| Compound | Space group | Theory | Remark | Result |
|---|---|---|---|---|
| TlNdAg2S3 | Pnma | HSE06 hybrid DFT | 4f levels left out | calculated direct gap Eg^dir 2.35 eV; calculated Eg (with SOC) 2.28 eV; calculated smallest direct gap including spin–orbit coupling (SOC) 2.28 eV |
| CaY2SnO6 | R-3 | HSE06 hybrid DFT | - | calculated direct gap Eg^dir 5.96 eV; calculated Eg (with SOC) 5.69 eV; calculated smallest direct gap including spin–orbit coupling (SOC) 5.95 eV |
| Ba₂Mg(BO₃)₂ | R3̄m, no. 166 | r2SCAN meta-GGA | - | calculated direct gap Eg^dir 5.61 eV |
| SrMg₂Ga₂N₄ | Cm, no. 8 | GW (G0W0@r²SCAN) | - | calculated direct gap Eg^dir 3.33 eV; quasi-particle pole strength at the valence band top 0.77; QP weight at the CBM 0.81; calculated Eg (with SOC) 3.33 eV; calculated smallest direct gap including spin–orbit coupling (SOC) 3.33 eV |
| Ga₂Se₂S | Cc, no. 9 | HSE06 hybrid DFT | - | calculated direct gap Eg^dir 2.01 eV; calculated Eg (with SOC) 1.99 eV |
| TlMnBrCl2 | P4/mmm | HSE06 hybrid DFT | - | calculated direct gap Eg^dir 4.67 eV; calculated Eg (with SOC) 4.24 eV |
| Ba₃Zr₂TiO₉ | P3̄m1, no. 164 | HSE06 hybrid DFT | - | calculated direct gap Eg^dir 4.25 eV; calculated Eg (with SOC) 4.04 eV |
| Cs3MoSe3 | C2/m | HSE06 hybrid DFT | - | calculated direct gap Eg^dir 1.76 eV; calculated Eg (with SOC) 1.64 eV |